DFT-r2SCAN predicts that intermetallic SrMgZn (11-20) in P-6m2 (4.8 Å slab) has a surface formation energy of 0.61 J m-2.
DFT-r2SCAN predicts that intermetallic VNi (110) in P4/mmm (5.3 Å slab) has a surface formation energy of 2.84 J m-2.
HISS+SOC predicts that the (100) surface of Ba2MgAsSb in Cmc21 (4.7 Å film) (remark: doubtful: it includes the strain energy of another functional's geometry) has a surface formation energy of 0.52 J m-2.
MS1 predicts that the (010) surface plane of tantalum vanadium carbide TaV5C6 in C2/m (13.3 Å slab) (remark: doubtful: it includes the strain energy of another functional's geometry) has a surface formation energy of 3.08 J m-2.